First-principles data

Q: What does r2SCAN give for HfPdSi in Pnma?
A: The interband ε2 (0.5 eV) is 25, the interband ε2 (0.75 eV) is 23, the interband ε2 (1 eV) is 27, the interband ε2 (1.25 eV) is 34, the interband ε2 (1.5 eV) is 31 and the interband ε2 (2 eV) is 27.

Q: What does r2SCAN give for MgNiIn₄ in I4/mcm?
A: The interband ε2 (0.5 eV) is 116, the interband ε2 (0.75 eV) is 61, the interband ε2 (1 eV) is 37, the interband ε2 (1.25 eV) is 39, the interband ε2 (1.5 eV) is 38 and the interband ε2 (2 eV) is 36.

Q: What does r2SCAN give for La₂Au₃Sb in Fmmm?
A: The interband ε2 (3 eV) is 12 and the interband ε2 (5 eV) is 9.4.

Q: What does r2SCAN give for Pd₆Si in Cmcm?
A: The interband ε2 (3 eV) is 14 and the interband ε2 (5 eV) is 5.0.

Q: What does r2SCAN give for Hf₃RhPd₂Al₃ in P6̄2m?
A: The interband ε2 (3 eV) is 13 and the interband ε2 (5 eV) is 11.

Task: estimate the r2SCAN result for Ti₅NbRu₄ in P4/mmm.
Answer: interband ε2 (3 eV) 26 and interband ε2 (5 eV) 13

Q: What does r2SCAN give for MgPt₇Sb₂ in I4/mmm?
A: The interband ε2 (3 eV) is 12 and the interband ε2 (5 eV) is 6.6.

Task: estimate the r²SCAN+rVV10 result for Zr₂CBi₂ in R3̄m.
Answer: interband ε2 (3 eV) 11 and interband ε2 (5 eV) 7.9